DFT results

GGA-PBEsol gives MoSr4O6 (space group R-3c, no. 167) a N(E) within ~0.4 eV of EF of 0.313 states/eV per atom, a near-EF spin polarization of 75.50 % and a largest single-site spin moment (m_max) of 1.075 μ_B.